When Ba₆Cu₃Sn₃SbSe₁₆ [R3c] is calculated with DFT-HSE06, the calculated band gap is 1.65 eV.
We ran r2SCAN+rVV10 on SbAsS₃ [P2₁] and found that its energy of formation is -0.22 eV/atom.
When Mg₂AlVN₄ [I4̄] is calculated with DFT-HSE06, the calculated least direct gap is 4.17 eV.
We ran DFT-r2SCAN on Ba₂OsO₅ [Pnma] (no spin) and found that its density is 7.57 g/cm³, its cohesive energy is 5.53 eV/atom and its states at Fermi level is 0.822 per eV per atom.
When Cs₈KYZr₃Sb₄As₄ [C2] is calculated with DFT-r2SCAN, the energy of formation is -0.80 eV/atom.
We ran r2SCAN+U on alpha-copper(II) molybdate and found that its density is 4.26 g/cm³ and its energy above competing phases is 12 meV/atom.
We ran r2SCAN+U on SrMgMo₃O₈ [P6₃mc] (temperature: 300) and found that its lattice thermal conductivity along c at 300 K by the Boltzmann equation in r2SCAN+U is 3.51 W/(m K).
We ran r2SCAN+rVV10 on a Pd₆TeO₈(111) slab [Fm3̄m] and found that its surface energy is 1.12 J/m2.
We ran r2SCAN+rVV10 on Be₂ThB₂O₇ [Pmn2₁] and found that its density is 6.38 g/cm³, its energy above competing phases is 33 meV/atom and its cohesive energy is 7.04 eV/atom.
We ran r2SCAN+rVV10 on the (001) surface of ZnInGeN3 [C2221] and found that its surface energy is 2.21 J/m2.
When silicon ditelluride [Fdd2] (temperature: 900, bands: hse06, carriers: electrons, doping: 19) is calculated with phonons at Γ and the response to a field (r2SCAN), the static permittivity, as AMSET was given it is 8.4 and the polar phonon's effective energy is 19 meV.
When Ba2Ag7 [Cmcm] is calculated with r2SCAN+rVV10, the net moment is 0.00 μB/atom.
We ran r2SCANh on BiInO3 [Pnma] and found that its electronic permittivity is 5.37, its lowest optical vibration at Γ is 70 cm⁻¹ and its highest vibration at Γ, with the longitudinal shift is 612 cm⁻¹.
We ran DFT-PBEsol on Ti₃BeB₅ [P6̄2m] and found that its phonon-limited resistivity at 300 K along the best direction is 6.48 μΩ cm, its ratio of the highest to the lowest resistivity by direction is 1.68, its phonon-limited resistivity at 77 K by Ziman's formula is 0.21 μΩ cm, its rise of the phonon-limited resistivity with temperature at 300 K is 0.537 % per K, its Drude lifetime of the electrons at 300 K is 33.1 fs and its plasma energy in PBEsol is 4.44 eV.
When BiInS₃ [Pnma] is calculated with DFT-r2SCAN, the electronic permittivity is 8.44, the lowest optical vibration is 24 cm⁻¹, the highest vibration at Γ, with the longitudinal shift is 318 cm⁻¹, the largest principal refractive index is 3.03 and the mean Born charge of In is 3.69 e.
We ran DFT-r2SCAN on a Pd₅GaAs(100) slab [P4/mmm] and found that its work function is 4.57 eV.
We ran phonons alone in r2SCAN, at 300 K on In₇GeO₁₂ [R3̄] and found that its mean free path of electrons at 300 K in r2SCAN is 45.5 nm.
We ran DFT-r2SCAN on Ba₂In₂O₄(O₂) [Amm2] and found that its mean linear thermal expansion at 300 K in the full quasi-harmonic approximation by r2SCAN is 13.8 10⁻⁶/K, its share of the positive part of the expansion at 300 K that modes with a negative Grüneisen parameter cancel, by r2SCAN is 0.00 % and its product of Young's modulus and the square of r2SCAN's mean linear expansion at 300 K is 19.6 J/(m³ K²).
We ran DFT-r2SCAN on CaHf2Sn4 [I4/mmm] and found that its volume is 24.3 Å³/atom.
We ran DFT-HSE06 on TlSe-type thallium indium diselenide and found that its calculated least direct gap is 1.10 eV. As measured, it has a smallest direct gap of 1.36 eV (TlSe type, single crystal, forbidden direct transition, extrapolated to zero pressure, optical absorption).
We ran DFT-r2SCAN on Mg₂VO₃ [I4/mmm] and found that its net moment is 0.00 μB/atom.
We ran r2SCAN+U on CuTaO₃ [C2/m] and found that its density is 7.06 g/cm³.
We ran DFT-r2SCAN on Fe₂Co [P3̄m1] and found that its largest atomic moment is 2.95 μB, its magnetisation is 2.45 T, its size of the spin polarisation at Fermi level is 32 % and its lead of parallel spins over the best other order is 267 meV per magnetic atom. As measured, Fe2Co (phase not stated) has a saturation magnetisation of 2.43 T (298 K, saturation induction, approximate composition).
When cubic ZIS [Fd3̄m] is calculated with DFT-HSE06, the energy of formation is -0.76 eV/atom.